We ran optB88-vdW//rev-vdW-DF2 on *CH2N → *CH2 + *N on the Co/Si-terminated CoSi(100) facet (remark: not checked against measurements) and found that its reaction energy (each species adsorbed separately) is 0.38 eV.
When the reaction Al(N(CH3)2)2* → Al(N(CH3)2)* + N(CH3)2* on Al-terminated θ-CuAl2(001) is calculated with r2SCAN+rVV10//rev-vdW-DF2 (remark: this method puts whole depositions too far uphill), the reaction energy (each species adsorbed separately) is 0.15 eV.
We ran rev-vdW-DF2 on Ta(CH3O)(NH3)* decomposition to Ta(CH3O)* and NH3* over the N-terminated (10-11) facet of epsilon-TaN (remark: this method puts whole depositions too far uphill) and found that its reaction energy (each species adsorbed separately) is -0.45 eV.
When the reaction Al(C2H5)* → Al* + C2H5* on Al-terminated γ-TiAl(110) is calculated with rev-vdW-DF2 (remark: this method puts whole depositions too far uphill), the reaction energy (each species adsorbed separately) is 1.05 eV.
When the surface reaction CH3CH(CH2)O_ads → CH3CH(CH)O_ads + H_ads on C54-type TiSi2(131) terminated by both Si and Ti atoms (axis convention a < b < c) is calculated with RPBE//rev-vdW-DF2 (remark: not checked against measurements), the reaction energy (each species adsorbed separately) is 0.51 eV.
When the reaction O-H* + Hf(NMe2)4 → O-Hf(NMe2)3* + HNMe2 (Hf(NMe2)4 = tetrakis(dimethylamido)hafnium) at a full inhibitor layer of ethanol (bound by EtOH + OH* → C2H5O* + H2O; 5.4 per nm²) on amorphous Al2O3 with 7.2 OH/nm² (slab cell with a surface area of 1.11 nm²) is calculated with rev-vdW-DF2//r2SCAN+rVV10 (remark: not checked against measurements; a surface atom is drawn up, over an unknown barrier; one patch of a glass that a learned potential made; the slab has a lower form), the reaction energy (from the separated reactants to the adsorbed products) is -0.03 eV and the reaction energy (from the separated reactants to the separated products) is 0.16 eV.
When the reaction O-H* + HfCl4 → O-HfCl3* + HCl at a full inhibitor layer of 3-hexyne (bound by hexyne + H* → C6H11*; 2.8 per nm²), less one molecule per cell, on Cu2O(100) with 5.6 bridging OH per nm² (a model of copper's native oxide) (1.43 nm² cell) is calculated with rev-vdW-DF2//r2SCAN+rVV10 (remark: not checked against measurements; other bonds change too), the reaction energy (from the separated reactants to the adsorbed products) is -0.99 eV and the reaction energy (from the separated reactants to the separated products) is -0.86 eV.
When the elementary step CH3OH* + Br* → CH3O* + HBr* on Mo(110) is calculated with r2SCAN+rVV10//rev-vdW-DF2 (remark: not checked against measurements), the reaction energy (each species adsorbed separately) is 1.08 eV.
When SiH2F2(ads) → SiH2F(ads) + F(ads) on Si-terminated tetragonal MoSi2(112) is calculated with RPBE//rev-vdW-DF2 (remark: not checked against measurements), the reaction energy (each species adsorbed separately) is -0.89 eV.
When the reaction Rh(MeCp)(chd)* + O* → Rh(MeCp)* + cyclo[CH(O)CHCH2CH2CHCH]* on Rh(211) (chd: 1,3-cyclohexadiene) is calculated with RPBE//rev-vdW-DF2 (remark: this method puts whole depositions too far uphill), the reaction energy (each species adsorbed separately) is -0.97 eV.
We ran r2SCAN on r2SCAN+rVV10 geometries on the reaction P=O + H2O → P(OH)-OH of one molecule with one P=O bond in borophosphosilicate glass (BPSG) with 3 B and 2 P atoms per 14 Si atoms (Si28B6P4O75 cell) (minimum from a search over such bonds) (remark: the same calculation in r2SCAN+rVV10 missed its lab check on reaction energies; the glass is a bond-switching model) and found that its reaction energy (from the free gas and the empty glass, negative if favourable) is -0.64 eV.
We ran ωB97M-V//r2SCAN+rVV10 on the reaction N-H* + HfCl4 → N-HfCl3* + HCl at a full inhibitor layer of butyltrihydroxysilane (bound by Si(nBu)(OH)3 + NH2* → SiC4H11O3* + NH3; 3.4 per nm²), less one molecule per cell, on amorphous Si3N4, surface groups: 4.3 NH2/nm² + 4.3 NH/nm² (slab cell with a surface area of 1.16 nm²) (remark: not checked against measurements; its edge-sharing tetrahedra may be unusually reactive; one patch of a glass that a learned potential made; the reference layer relaxed to a lower form; the separated products may be too high; the slab has a lower form) and found that its reaction energy (from the separated reactants to the separated products) is 0.43 eV.
We ran RPBE//r2SCAN+rVV10 on the etch step *Ti + *OH + HF(g) + NH3(g) → *Ti-F + H2O(g) + NH3(g) (HF turning OH into H2O, with NH3 as the proton's relay) on hydroxylated anatase-phase TiO2(001) at a terminal OH density of 4.7 nm⁻² (A = 1.28 nm² per surface cell) (remark: not checked against measurements; the product is barely a minimum) and found that its reaction energy (from the separated reactants to the adsorbed products, before desorption) is -0.62 eV and its desorption energy of both gaseous products is 0.09 eV.
When the reaction Ti(C2H5)I3* → Ti(C2H4)I3* + H* on Al-terminated Al3Ti(110) is calculated with optB88-vdW//rev-vdW-DF2 (remark: this method puts whole depositions too far uphill), the reaction energy (each species adsorbed separately) is 0.36 eV.
We ran r2SCAN+rVV10//rev-vdW-DF2 on the reaction CH3CCN(CH3)CH3* → N(CH3)2* + CH3CC* on Al/Ni-terminated NiAl(110) (remark: not checked against measurements) and found that its reaction energy (each species adsorbed separately) is 0.06 eV.
We ran optB88-vdW//rev-vdW-DF2 on *CH2C → *CHC + *H on the Al/Rh-terminated RhAl(110) facet (remark: not checked against measurements) and found that its reaction energy (each species adsorbed separately) is 0.02 eV.
We ran RPBE//rev-vdW-DF2 on the reaction SiF2CH3* → SiFCH3* + F* on Ir(111) (remark: not checked against measurements) and found that its reaction energy (each species adsorbed separately) is 1.12 eV.
We ran r2SCAN+rVV10 on the reaction As (adatom) + P (top layer) → As (top layer) + P (adatom) (an adatom's exchange into the top layer) on clean (110) face of InP (lateral cell area of 1.47 nm²) (remark: not checked against measurements) and found that its reaction energy is 0.32 eV and its reaction energy (to the product, at the best site found) is -0.01 eV.
We ran r2SCAN+rVV10//rev-vdW-DF2 on the elementary step CH3C(CH)CHC(CH3)CH2O* + O* → CH3C(C)CHC(CH3)CH2O* + OH* on Ru(0001) (remark: not checked against measurements) and found that its reaction energy (each species adsorbed separately) is 0.37 eV.
When the etch step (*O)3Si(OH) + HF(g) → (*O)2SiF(OH) + *OH (HF breaking the Si-O back bond) on amorphous SiO2 surface with 1.4 free OH/nm² (reacting Si initially has O nearest neighbors at 1.62, 1.64, 1.64 and 1.66 Å and loses its bond to the one at 1.64 Å, 1.45 nm² cell) is calculated with HSE06-D3(BJ)//r2SCAN+rVV10 with a ωB97M-V cluster correction (remark: not checked against measurements; one patch of a glass that a learned potential made; one site of one small amorphous model; the surface is metastable, as it has a lower form), the reaction energy (from the separated reactants to the product) is -0.04 eV.
We ran ωB97M-V//r2SCAN+rVV10 on the reaction C4H10O3P* + H2O → BuPO3H2 + OH* at a full inhibitor layer of butylphosphonic acid (bound by BuPO3H2 + OH* → PC4H10O3* + H2O; 4.5 per nm²) on hydroxylated monoclinic ZrO2(-111) with 4.5 bridging OH nm⁻² (slab cell with a surface area of 1.33 nm²) (remark: r2SCAN+rVV10 missed its lab check on layers' densities and losses; the reference surface relaxed to a lower form) and found that its reaction energy (from the separated reactants to the adsorbed products) is 0.44 eV.
We ran optB88-vdW//rev-vdW-DF2 on the reaction MoO2Cl2* + H* → MoO2Cl* + HCl* on Si-terminated Mo3Si(110) (remark: this method puts whole depositions too far uphill) and found that its reaction energy (each species adsorbed separately) is 0.72 eV.
We ran r2SCAN+rVV10//rev-vdW-DF2 on *Mo(NH2)F → *MoF + *NH2 on β-Mo2N(001) (Mo/N-terminated) (remark: this method puts whole depositions too far uphill) and found that its reaction energy (each species adsorbed separately) is 0.60 eV.
We ran rev-vdW-DF2 on the reaction C2H4* → CH2CH* + H* on Al-terminated RuAl(100) (remark: not checked against measurements) and found that its reaction energy (each species adsorbed separately) is 0.57 eV.
When the reaction HfCl4 → HfCl3* + Cl* at a full inhibitor layer of 2,2,6,6-tetramethyl-3,5-heptanedione (enol) (bound by Hthd → C11H19O2* + ½ H2; 1.3 per nm²) on bare W(110) slab (slab cell with a surface area of 1.48 nm²) is calculated with r2SCAN+rVV10 (remark: not checked against measurements), the reaction energy (from the separated reactants to the adsorbed products) is -1.48 eV.
We ran rev-vdW-DF2//r2SCAN+rVV10 on the reaction HfCp(NMe2)3 → Hf(C5H5)(NMe2)2* + NMe2* (HfCp(NMe2)3 = (cyclopentadienyl)tris(dimethylamido)hafnium) on amorphous HfO2 with 6.7 OH/nm² (slab cell with a surface area of 1.19 nm²) (remark: not checked against measurements; one patch of a glass that a learned potential made; the path is probably at a poor site) and found that its reaction energy (from the separated reactants to the adsorbed products, with the surface annealed) is -1.02 eV.
We ran optB88-vdW//rev-vdW-DF2 on *SiH3F → *SiH2F + *H on the Si/Ti-terminated Ti5Si3(0001) facet (remark: not checked against measurements; the program warned about an electronic state) and found that its reaction energy (each species adsorbed separately) is -0.93 eV.
When the reaction cyclo[CCCHCHCHCH]* → cyclo[CCCCHCHCH]* + H* on Si-terminated tetragonal WSi2(112) is calculated with RPBE//rev-vdW-DF2 (remark: not checked against measurements), the reaction energy (each species adsorbed separately) is -0.12 eV.
When the reaction Sc(CH3CH(CH2)CH3)Cp2* → Sc(CH3C(CH2)CH3)Cp2* + H* on Al/Sc-terminated Al3Sc(111) is calculated with r2SCAN+rVV10//rev-vdW-DF2 (remark: this method puts whole depositions too far uphill; a pose with a barely broken bond is lower), the reaction energy (each species adsorbed separately) is 0.14 eV.
We ran r2SCAN+rVV10 on the etch step *PtCl2 + *Cl → PtCl3(g) (the Pt is an adatom, and takes Cl from the terrace) on Pt(111) with 0.9 Cl per nm² on its terrace (1.07 nm² cell) (remark: not checked against measurements; its electronic state is in doubt; the open-shell product is less sure) and found that its reaction energy (to the separated products) is 4.45 eV and its desorption energy of the gaseous product is 4.33 eV.
When surface decomposition of CH2OH* to CHOH* + H* on the Si termination of TaSi2(10-12) is calculated with r2SCAN+rVV10//rev-vdW-DF2 (remark: not checked against measurements; the surface itself rearranges), the reaction energy (each species adsorbed separately) is 0.43 eV.
When *Ti(CH3)(NH3)Cl3 → *Ti(CH3)(NH2)Cl3 + *H on the N/Ti-terminated TiN(100) facet is calculated with rev-vdW-DF2 (remark: this method puts whole depositions too far uphill), the reaction energy (each species adsorbed separately) is 0.57 eV.